tetragonal AlCo₂Fe (I4/mmm) / r2SCAN / crystallographic density D_x: 7.34 g/cm³ / decomposition energy (negative if stable): 19 meV atom⁻¹ / atomisation energy per atom: 4.80 eV atom⁻¹ / N(E_F): 0.18 per eV per atom
A15 Cr₃Os / PBE / crystallographic density D_x: 11.49 g/cm³ / decomposition energy (negative if stable): 32 meV atom⁻¹ / atomisation energy per atom: 5.16 eV atom⁻¹ / N(E_F): 1.48 per eV per atom